Computed values

Sc2TiZnN (P4/mmm) by DFT-r2SCAN → magnetic moment 0.0 Bohr magnetons per atom
MnS₃ (P6₃/mcm) by DFT-PBE → magnetic moment 0.0 Bohr magnetons per atom
HoScO₂Cl₂ (Pmmn) by r²SCAN+rVV10 (remark: 4f moments left out) → magnetic moment 0.0 Bohr magnetons per atom
CsPb₆ (Fm-3) by DFT-PBE → magnetic moment 0.0 Bohr magnetons per atom
Sr₂GeO₄ (Fddd) by DFT-PBE → magnetic moment 0.0 Bohr magnetons per atom
Ni₂Te (P-3m1) by r²SCAN+rVV10 → magnetic moment 0.0 Bohr magnetons per atom
BeAl2VO6 (Pna21) by r²SCAN+U (remark: the magnetic order is undecided) → magnetic moment 0.1 Bohr magnetons per atom
Na₅Hg₃ (P6₃/mcm) by DFT-PBE → magnetic moment 0.0 Bohr magnetons per atom
IrSbS (Pca2₁) by DFT-r2SCAN → magnetic moment 0.0 Bohr magnetons per atom
Li3GdH6 (R-3) by r²SCAN+rVV10 (remark: the magnetic order is undecided) → magnetic moment 0.7 Bohr magnetons per atom
LiOsB (Fdd2) by DFT-r2SCAN → magnetic moment 0.0 Bohr magnetons per atom
Li₄CuCl₅ (C2/m) by DFT-r2SCAN → magnetic moment 0.0 Bohr magnetons per atom
RbMnCrF₆ (F-43m) by r²SCAN+U → magnetic moment 0.9 Bohr magnetons per atom
Ca₂RhNbO₆ (P2₁/m) by DFT-r2SCAN → magnetic moment 0.0 Bohr magnetons per atom
Sr3Co2FeO8 (Pmc21) by r²SCAN+U → magnetic moment 0.0 Bohr magnetons per atom
AcMoBO₆ (P1) by r²SCAN+rVV10 → magnetic moment 0.0 Bohr magnetons per atom